First-principles data

Compound & Case & Method & Spin-up minus spin-down electron count in the atom's Voronoi cell [electrons] & s-orbital spin population in the atom's PAW sphere [electrons] & Site-projected net spin of p character (PAW sphere) [electrons] & d-orbital spin population in the atom's PAW sphere [electrons] \\
\hline
diamond cubic silicon & ($\mathrm{Sn_{Si}}$–$\mathrm{In_{Si}}$) defect complex, charge 0, spin 1/2, about C3v symmetry, nucleus: Si with 4 Si at 2.35 to 2.36 Å, 5.86 Å from the atom with the most spin, mean of 3 alike & HSE & 0.015 & 0.001 & 0.006 & 0.001 \\